Computed values

Compound; Space group; Functional; Volume [A^3/atom]
MnAl₄; I4/m; PET-OMat-S (machine-learned potential); 14.5